Calculated properties

Calculations on the hafnium tin telluride Hf3SnTe4 (I4mm, No. 107) with r²SCAN+rVV10 (remark: doubtful: the cell and its end members may not have kept one structure) yield a ΔE_mix vs. P4/nmm HfTe and P4/nmm SnTe of 121.8 meV per atom.